Simulation summary

With r²SCAN, we obtain for rock salt gallium(III) nitride in #225 a ΔE relative to the WZ phase of 473.3 meV per atom. With rSCAN, we obtain for AlN (aluminum nitride) in #194 (starting from the NiAs-type structure) a ΔE relative to the WZ phase of 345.9 meV per atom.